According to DFT (r2SCAN), Au-doped Σ9 (114)[11̄0] symmetric tilt grain boundary in bcc Mo (one solute atom per 0.84 nm²) (remark: this method missed its lab check) has a ΔE_seg for the most stable segregation site, bulk Mo substitutional reference (negative = attractive) of -1.33 eV.